DFT results

Crystal; Symmetry; Method; Hole conductivity effective mass (directional harmonic mean) [m_e]
CsHTe3; P21; r2SCAN+SOC; 0.942